Calculated properties

At the r2SCAN level, an O atom (bonded to 3 Ga; 3.20 Å from the defect) at an O vacancy with one H 3.0 Å away (charge -1; as H on metal; the missing O was bonded to 3 Ga; the metals nearest to the vacant site are Ga at 1.4 Å, Ga at 1.7 Å, Ga at 2.2 Å, Ga at 3.5 Å and Ga at 3.5 Å) in amorphous In-Ga oxide (In:Ga = 1:5) (remark: such values missed their lab check; a learned potential made the glass; metals trap two of the electrons, and in HSE06 such forms are almost never as stable as charge +1; includes a lasting rearrangement of the glass) shows a ¹⁷O quadrupole coupling constant (C_Q) of 4.32 MHz and a quadrupolar asymmetry parameter ηQ of 0.77.

At the r2SCAN level, an O atom (bonded to 2 Ga and 1 Zn; 2.84 Å from the defect) at an O vacancy (charge 0; the missing O was bonded to 3 Ga; nearest metals Ga at 1.5 Å, Ga at 1.7 Å, Ga at 2.5 Å, Ga at 3.3 Å and Ga at 3.5 Å) in amorphous 1:4:1 indium-gallium-zinc oxide (remark: such values missed their lab check; a learned potential made the glass) shows a ¹⁷O quadrupole coupling constant (C_Q) of 4.33 MHz and a quadrupolar asymmetry parameter ηQ of 0.83.

According to r2SCAN, an O atom (bonded to 1 In, 1 Ga and 2 Zn; 3.73 Å from the defect) at interstitial H (charge -1; as a hydroxyl; nearest metals In at 2.3 Å, In at 2.5 Å, Zn at 2.5 Å, Zn at 2.6 Å and Zn at 2.7 Å) in amorphous In-Ga-Zn oxide (In:Ga:Zn = 2:1:3) (remark: such values missed their lab check; a learned potential made the glass; metals trap two of the electrons, and in HSE06 such forms are almost never as stable as charge +1; the sign means little, as η is near 1) has a ¹⁷O quadrupole coupling constant (C_Q) of -2.26 MHz and a quadrupolar asymmetry parameter ηQ of 0.90.

At the LAK on r2SCAN geometries level, an O atom (bonded to 1 Ga and 2 Zn at 1.80 to 1.94 Å) (the lower in coupling of 2 such) in amorphous Ga-Zn-O with Ga:Zn = 1:1 (quenched structure 7, no defects) (remark: such values missed their lab check; a learned potential made the glass) shows a ¹⁷O quadrupole coupling constant (C_Q) of 3.42 MHz.